Calculated properties

Within HSE06, an N vacancy with added F near the interface of Si3N4 on the polar faces of GaN (5.1 Å into the amorphous Si3N4 from interface 1, the Ga face, (0001), of GaN against Si3N4) (remark: one site in one model; includes a wider rearrangement of the stack; its rebonding leaves an atom further out short of a bond; not checked against measurements) is found to have a F binding energy (positive if bound) relative to interstitial F 4.7 Å into amorphous Si3N4, Fermi level at the VBM of GaN of 2.65 eV.